compound & symmetry & system & method & remark & result \\
\hline
Heusler Cu$_{2}$ZrAl & Fm$\bar{3}$m & r2SCAN lattice parameters and atomic positions & LAK & - & G/A (ballistic) across (001) 0.558 ×10¹⁵ S/m²; G/A (ballistic) across (110) 0.598 ×10¹⁵ S/m²; G/A (ballistic) across (111) 0.636 ×10¹⁵ S/m² \\
Li$_{2}$PdGa & F$\bar{4}$3m & - & RPBE & not checked against measurements & G/A (ballistic) across (001) 0.892 ×10¹⁵ S/m²; G/A (ballistic) across (110) 0.845 ×10¹⁵ S/m²; G/A (ballistic) across (111) 0.864 ×10¹⁵ S/m²; orientation-averaged ballistic conductance per unit area 0.866 ×10¹⁵ S/m² \\
δ-Ni$_{5}$Ga$_{3}$ & - & axes labelled so that a is shorter than b & TASK & not checked against measurements & G/A (ballistic) across (111) 0.586 ×10¹⁵ S/m²; orientation-averaged ballistic conductance per unit area 0.583 ×10¹⁵ S/m² \\
YCuSi & P6$_{3}$/mmc & r2SCAN lattice parameters and atomic positions & PBEsol & - & G/A (ballistic) across (0001) 0.288 ×10¹⁵ S/m²; G/A (ballistic) across (10$\bar{1}$0) 0.364 ×10¹⁵ S/m²; G/A (ballistic) across (11$\bar{2}$0) 0.370 ×10¹⁵ S/m²; G/A (ballistic) across (10$\bar{1}$1) 0.357 ×10¹⁵ S/m² \\